Calculated properties

compound; space group; theory; remark; formation energy from the elements [eV/atom]
LuWO4; C2/c; DFT (PBEsol); -; -2.7
Cu₂SiP₂; I4̄2d, tetragonal; PET-OMAD-S (machine-learned potential); -; -0.1
Ga6P2AsSb3; P3m1; r2SCAN meta-GGA; -; -0.3
LiAc₂OsSe₆; Fm3̄m, cubic; DFT (PBEsol); -; -1.0
BaLiZnAl; R3m, rhombohedral; r2SCAN meta-GGA; -; -0.2
NaCa4Ta3O12; Im-3m; DFT (PBEsol); -; -2.8
Co₂TiSi₂; I4/mmm, tetragonal; r2SCAN meta-GGA; -; -0.6
ordered Cs₀.₅K₀.₅InPb; P4mm, tetragonal; HSE06 hybrid DFT; doubtful: it includes the strain energy of another functional's geometry; -0.2
TiPt₂S₃Se₃; P3m1, trigonal; r2SCAN+D3(BJ); -; -0.8
Hf₃Rh₂PtAl₃; P6̄2m, hexagonal; DFT-LDA; doubtful: it includes the strain energy of another functional's geometry; -0.9
KPdAu₃C₆N₆; P312, trigonal; DFT-LDA; doubtful: it includes the strain energy of another functional's geometry; 0.4
HfZrTaSe₆; R3, rhombohedral; r2SCAN meta-GGA; doubtful: it includes the strain energy of another functional's geometry; -1.3